Calculated properties

We ran DFT-PBE on RuCoNi [P3m1, #156] and found that its cell parameter a is 2.591 Å and its c-axis lattice parameter is 6.215 Å.

We ran DFT-PBEsol on the (111) surface of Mg2OsH6 [Fm-3m] (7.6 Å film) and found that its CBM depth below vacuum is 2.0 eV.

When S substituting for P in B3N2P [P3m1] (1 in 4) is calculated with r2SCAN+rVV10 (remark: doubtful: it includes the strain energy of another functional's geometry), the substitution energy E_sub is 1.1 eV.

We ran PBEsol+U on CrF2 (010) [P21/c, #14] (6.9 Å film) (remark: doubtful: it includes the strain energy of another functional's geometry) and found that its surface energy σ is 0.9 J/m^2.

When a neutral Th vacancy defect (Vac_Th) in Th2Ga [I4/mcm, #140] (24-atom cell) is calculated with DFT-r2SCAN, the average outward breathing displacement of the defect's nearest neighbours is -0.023 Å and the maximum host-atom displacement Δr_max is 0.366 Å.

When neutral interstitial Ge (Ge_i) in Ge (32-atom cell, from the pure elements) is calculated with RPBE (remark: doubtful: it includes the strain energy of another functional's geometry), the ΔE_f is 3.7 eV.

We ran HSE06@PBE on a nanosheet of WMoTe4 and found that its E_vac − E_VBM is 4.8 eV.

We ran DFT-PBEsol on a neutral As vacancy defect (Vac_As) (site 1 of 2) in Al4SbAs3 [P-42m, #111] (under +1.5% of biaxial strain in the (001) plane, 64-atom cell, from the pure elements) and found that its ΔE_f is 3.7 eV.

When an Y dopant on a Zr site (Y_Zr) in HfZrC2 [R-3m, #166] (under +1% of biaxial strain in the (0001) plane ({111} on the underlying cubic axes), 1 in 8) is calculated with PET-OMAD-S (machine-learned potential), the substitution energy E_sub is 1.8 eV.

We ran DFT-PBE on Ga3PAsSb (11-20) [P3m1, #156] (6.2 Å film) and found that its CBM depth below vacuum is 4.6 eV.

When WMo2S3Se3 [Cm] is calculated with HSE06@PBE, the calculated largest eigenvalue gap in the neighborhood of the Fermi level is 1.267 eV and the calculated energy gap between occupied and unoccupied states is 1.267 eV.

Experiment gives Ta2O5 (phase not stated) a band gap of 4.0 eV (n-type). When Ta2O5 [Cmmm, #65] is calculated with DFT-PBE, the calculated largest eigenvalue gap in the neighborhood of the Fermi level is 2.207 eV and the calculated energy gap between occupied and unoccupied states is 2.207 eV.